First-principles data

wurtzite gallium(III) nitride (P63mc, #186), F-on-N substitution, charge +1, spin 1/2, about Cs symmetry, nucleus: N with 4 Ga at 1.91 to 1.97 Å, 3.77 Å from the atom with the most spin, mean of 2 alike | DD-PBE0 on HSE06 geometries (remark: this charge is never the stable one) | a_iso(¹⁴N): 7.10 MHz | axial part b of the ¹⁴N hyperfine interaction (A∥ = a_iso + 2b): 0.74 MHz | ¹⁴N quadrupole coupling constant e²qQ/h: 0.44 MHz | N↑ − N↓ in the atom's Voronoi cell: 0.017 electrons
β-trisilicon tetranitride (P63/m, #176), As-on-Si substitution, charge 0, spin 1/2, about Cs symmetry, nucleus: N with 3 Si at 1.72 to 1.74 Å, 4.52 Å from the atom with the most spin, mean of 2 alike | HSE06 (remark: this charge is never the stable one) | a_iso(¹⁴N): 6.58 MHz | axial part b of the ¹⁴N hyperfine interaction (A∥ = a_iso + 2b): 0.53 MHz | ¹⁴N quadrupole coupling constant e²qQ/h: -2.15 MHz | electric field gradient asymmetry parameter: 0.24 | N↑ − N↓ in the atom's Voronoi cell: 0.012 electrons | s-orbital spin population in the atom's PAW sphere: 0.002 electrons
wurtzite aluminium nitride, interstitial C atom, charge +3, spin 1/2, about C3v symmetry, nucleus: N with 1 C at 1.47 Å and 3 Al at 1.94 to 2.01 Å, 1.47 Å from the atom with the most spin, mean of 3 alike | PBEsol on HSE06 geometries (remark: this charge is never the stable one; a lower, rearranged state exists) | a_iso(¹⁴N): 8.17 MHz | axial part b of the ¹⁴N hyperfine interaction (A∥ = a_iso + 2b): 4.65 MHz | ¹⁴N quadrupole coupling constant e²qQ/h: 3.22 MHz | N↑ − N↓ in the atom's Voronoi cell: 0.092 electrons
sinoite (disilicon dinitride oxide), F-vacancy pair (F_O–v_N), charge -1, spin 1/2, about C1 symmetry, nucleus: N with 3 Si at 1.69 to 1.82 Å, 1.82 Å from the atom with the most spin | r2SCAN on HSE06 geometries (remark: in a test radical the isotropic part was over 25% off the all-electron value) | a_iso(¹⁴N): 29.4 MHz | axial part b of the ¹⁴N hyperfine interaction (A∥ = a_iso + 2b): 2.12 MHz